At the rev-vdW-DF2 level, C₅FeS₅ (C2/c, no. 15) (at 2 GPa) shows a hole mass (harmonic mean over directions) of 1.656 m_e.
At the r2SCAN level, WAs (Pnma, no. 62) (+2% biaxial strain parallel to (001)) shows a lattice constant a of 6.231 Å, a lattice constant b of 3.463 Å, a lattice constant c of 6.192 Å, a density of 12.86 g/cm³, a mean distance to the nearest neighbour of 2.558 Å and a shortest distance from W to its first shell of neighbours of 2.558 Å.
According to PBEsol, Mg6Pt2Ag (P-3m1) (remark: without LO-TO splitting) has a highest zone-center phonon of 317 cm⁻¹.
At the PBEsol level, RbLi2LaCl6 (R-3) shows a lowest optical phonon at the zone centre (negative if imaginary) of 46.81 cm⁻¹.
At the HSE06+D3 level, GeH₂ClI (Pna2₁, no. 33) shows a longest distance from I to its first shell of neighbours of 2.520 Å.
According to EAM (force field), Co₅Ni₃Pd₂ (Amm2, no. 38) has a shear modulus (Hill average) of 55.85 GPa, a Young's modulus (Hill average) of 150.8 GPa, a Poisson's ratio (Hill average) of 0.350, a longitudinal speed of sound in a polycrystal of 5.046 km/s, a transverse speed of sound in a polycrystal of 2.424 km/s and an elastic Debye temperature of 355.0 K.
At the mBEEF level, TbPtC₂ (Amm2, no. 38) (+2% [100] uniaxial strain) shows a magnetic moment of 1.45 μB per atom.
According to HSE06, Pb₂GeHgTe₄ (Cmmm, no. 65) (remark: doubtful: it includes the strain energy of another functional's geometry) has a formation energy of -0.20 eV per atom.